Simulation summary

Q: What does r2SCAN give for a dilute Si impurity in hexagonal divanadium nitride (remark: it replaces V; with a chemical potential of -0.57 eV for the replaced atom)?
A: The heat of solution from its element is 2.15 eV.

Q: What does r2SCAN give for a dilute Cr impurity in B2 ReTi (remark: it replaces Re; with a chemical potential of -0.52 eV for the replaced atom)?
A: The heat of solution from its element is 0.14 eV.